Calculated properties

PbAl3Hf8 (space group P422, no. 89) was studied in r²SCAN, where its average volume per atom equals 20.9 Å³ per atom.
Within PBE0-1/3, Ba2InRh3O8 (space group R3m) is found to have a Hill-averaged shear modulus G_H of 25.62 GPa, an E_Hill of 72.18 GPa, a stiffness matrix element C11 of 230.7 GPa, a stiffness matrix element C12 of 106.4 GPa, a stiffness matrix element C13 of 75.50 GPa and a stiffness matrix element C33 of 212.4 GPa.
Within MACE-MPA-0 (machine-learned potential), In4GaP3As2 (space group R3m) (+1.5% uniaxial strain along [11-20]) is found to have an average volume per atom of 26.9 Å³ per atom.
TiTaZrAl5 (space group P4/mmm) was studied in PET-OMat-S (machine-learned potential), where its formation enthalpy equals -0.34 eV per atom.
Within PET-OMAD-S (machine-learned potential), LuHfB4 (space group Pmmm, no. 47) is found to have a Hill-averaged shear modulus G_H of 199.3 GPa, an E_Hill of 469.1 GPa, a VRH Poisson's ratio of 0.177, a longitudinal wave velocity of the polycrystalline aggregate of 6.856 km s⁻¹, a transverse acoustic velocity v_T in polycrystalline form of 4.297 km s⁻¹ and a θ_D from elastic constants of 650.3 K.
TaZrAg (space group Cmme, no. 67) was studied in GGA-PBEsol, where its formation enthalpy equals 0.02 eV per atom.
Within r2SCAN+D3(BJ), Au2N2C2SO (space group Pm) (on the lattice of Ag2N2C2SO) (remark: without LO-TO splitting) is found to have a highest-frequency Γ mode without LO–TO splitting of 2239 cm-1.
Within HSE, FeMgO4 (space group Pnc2, no. 30) is found to have a maximum spin magnetic moment on a single atom of 2.491 μB.
Within HSE, Zn2BeHgS2Se2 (space group P2, no. 3) (+3% shear strain between [001] and [010]) is found to have an avg. NN distance r_NN of 2.285 Å, a minimum first-shell coordination distance d_min of Hg of 2.532 Å and a d_max from Hg to its first coordination shell of 2.607 Å.
Within r2SCAN+rVV10, PbCaCl2I2 (space group P-1, no. 2) is found to have a m_e* of 0.67 m0.
AuCa2O2Cl (space group R-3m, no. 166) was studied in r²SCAN, where its calculated band gap equals 3.32 eV.
VTi2SiC4 (space group P3m1) was studied in PET-OMat-S (machine-learned potential), where its stiffness matrix element C44 equals 59.69 GPa, its VRH Poisson's ratio equals 0.337, its longitudinal wave velocity of the polycrystalline aggregate equals 8.258 km s⁻¹, its transverse acoustic velocity v_T in polycrystalline form equals 4.100 km s⁻¹ and its θ_D from elastic constants equals 596.4 K.